Simulation summary

formula  symmetry  case  method  result
GaCd2NaTe4  Pmn2_1, orthorhombic  -  HSE06  calculated electronic band gap 1.84 eV
In2WO6  P212121  (012) surface  r2SCAN  γ_surf 1.19 J/m2
Sn2Ti  Fddd, orthorhombic  -  r2SCAN+rVV10  shear modulus G 55 GPa; tensile modulus 140 GPa
KScZrO4  P-421m  -  r2SCAN  calculated density 3.95 g/cm^3; energy above the lowest-energy combination of other phases 93 meV atom⁻¹; cohesive energy E_c 6.40 eV per atom
Al2ZnO4 spinel  Fd-3m, cubic  N_O  r2SCAN, against HSE06's band edges  defect donor level below the conduction band edge 4.74 eV; acceptor ionization energy ΔE_A from the valence band edge 2.34 eV; depth of the deepest N level 2.34 eV
PbTlCl3  Pnma, orthorhombic  -  r2SCAN  volume per atom 32.1 Å³/atom
HgAgPd2  P4/mmm, tetragonal  -  r2SCAN  calculated density 12.93 g/cm^3; energy above the lowest-energy combination of other phases -9 meV atom⁻¹; cohesive energy E_c 3.07 eV per atom; DOS(E_F) 0.22 per eV per atom
Sc2ON  P4/mmm, tetragonal  -  r2SCAN  calculated density 4.48 g/cm^3; cohesive energy E_c 6.66 eV per atom; DOS(E_F) 0.255 per eV per atom